1. monoclinic MgF2·2H2O [C2/m]: r²SCAN+rVV10 shifted to the HSE06 gap refractive index at long wavelengths 1.42, electronic permittivity 2.03, refractive index at 589 nm 1.43, birefringence at long wavelengths 0.065, birefringence at 589 nm 0.065, Abbe number 110